Within PBEsol, a (11-20) surface slab of SnAuBa (thickness ≈ 12 Å, Ge substituted for the outermost Sn) is found to have a WF of 3.30 eV.
Within HSE06, a (100)-oriented Ag2RhCa8 surface in C2/m, monoclinic (8.7 Å thick film) is found to have a WF of 2.84 eV.
Within r²SCAN, the (010) surface of Y6P5As in C2/m (11.9 Å film) is found to have a WF of 3.76 eV.
a (101)-oriented CuAu-type IrNb surface (6.9 Å thick film) was studied in r²SCAN (remark: doubtful: the cells may differ in a second way, such as a distortion that only some of them made, so their differences needn't come from the stated change), where its WF equals 4.42 eV.
Within PBEsol, a (10-10)-oriented NaGeSb surface in P63mc, hexagonal (13.9 Å thick film) is found to have a WF of 3.76 eV.
A (001) surface slab of Sn2CuSr (thickness ≈ 9 Å, Pb substituted for the outermost Sn) was studied in HSE06, where its WF equals 3.90 eV.
a (101)-oriented Ir3Si surface in I4/mcm, tetragonal (4.4 Å thick film) was studied in r²SCAN, where its WF equals 5.14 eV.
Within r2SCAN+D3(BJ), the (010) surface of La2ZnPtO6 in P21/c (5.7 Å film) is found to have a WF of 5.13 eV.
Within PBEsol, a (001)-oriented Al5Ru6Mo surface in Immm, orthorhombic (6.3 Å thick film) is found to have a WF of 4.73 eV.
Within PBEsol, a (10-10)-oriented RuTi4 surface in R-3m, rhombohedral (5.1 Å thick film) is found to have a WF of 3.53 eV.
Within MS0, a sheet of MgPt3O8 in R-3m (2 layers) (remark: doubtful) is found to have a WF of 7.50 eV.
The (010) surface of TaNbNi2Al4 in Cm (3.8 Å film) was studied in r²SCAN, where its WF equals 4.25 eV.
Within HSE06, the (100) surface of RhNi3 in I4/mmm (3.5 Å film) is found to have a WF of 4.53 eV.
Within HSE06, a (101) surface slab of AgTi (thickness ≈ 14 Å, Cd substituted for the outermost Ag) is found to have a WF of 4.07 eV.
a (110)-oriented IrSr2 surface in Fm-3m, cubic (12.6 Å thick film) was studied in r²SCAN, where its WF equals 2.83 eV.
Within r²SCAN, a (001)-oriented Al8Au surface in I4/mmm, tetragonal (4.0 Å thick film) is found to have a WF of 4.43 eV.
Within PBEsol, a (110)-oriented half-Heusler MnNiSb surface in F-43m, cubic (4.1 Å thick film) is found to have a WF of 4.45 eV.
Within HSE06, a (110)-oriented ScLa4 surface in I4/mmm, tetragonal (10.2 Å thick film) is found to have a WF of 2.66 eV.
Within rev-vdW-DF2, the (100) surface of BaIrNiAs2 in I-4m2 (8.0 Å film) is found to have a WF of 3.63 eV.
Within r2SCAN+rVV10, a (100)-oriented RhIr2Fe surface in I4/mmm, tetragonal (7.6 Å thick film) is found to have a WF of 5.11 eV.
The (010) surface of ZrRuIn in Cmcm (11.8 Å film) was studied in WC, where its WF equals 3.52 eV.
a (10-10)-oriented InNiY surface in P-62m, hexagonal (19.1 Å thick film) was studied in EV93, where its WF equals 2.86 eV.
a (11-20)-oriented Al2AgAu2Ca surface in P-3m1, trigonal (4.4 Å thick film) was studied in r2SCAN+SOC, where its WF equals 4.07 eV.
Within r²SCAN, a (110)-oriented Al3Ni2Mn surface in P4/mmm, tetragonal (7.9 Å thick film) is found to have a WF of 4.78 eV.
a (100)-oriented IrV2Te6 surface in C2/m, monoclinic (9.6 Å thick film) was studied in PBEsol, where its WF equals 4.84 eV.
a (001)-oriented Pd2RhV2 surface in I4/mmm, tetragonal (9.4 Å thick film) was studied in PBEsol, where its WF equals 4.48 eV.
a (100)-oriented NiCaSiGe2 surface in I4mm, tetragonal (4.2 Å thick film) was studied in vdW-DF-cx, where its WF equals 4.24 eV.
Within r2SCAN+SOC, a (10-10)-oriented Al3PdIr2Zr3 surface in P-62m, hexagonal (18.5 Å thick film) is found to have a WF of 3.95 eV.
a (010)-oriented RhMoP surface in Pnma, orthorhombic (7.8 Å thick film) was studied in HISS, where its WF equals 4.79 eV.
Within HSE06, the (010) surface of HfCoAs in Pnma (9.4 Å film) is found to have a WF of 4.27 eV.
Within PBEsol+SOC, a (110)-oriented Ir2MnHf surface in Fm-3m, cubic (6.7 Å thick film) is found to have a WF of 4.64 eV.
The (110) surface of Mg3ScNi4 in P4/mmm (8.7 Å film) was studied in BLYP, where its WF equals 2.96 eV.